[derived from Berry phases for the Born charges (r2SCAN+U)] monoclinic lithium vanadium oxide (Li4V7O12) (space group P21): maximum principal-axis Born charge Z* for V = 6.90 e
[derived from Berry phases for the Born charges (r2SCAN+U)] monoclinic iron tetrapolyvanadate (space group P21/c): maximum principal-axis Born charge Z* for V = 5.72 e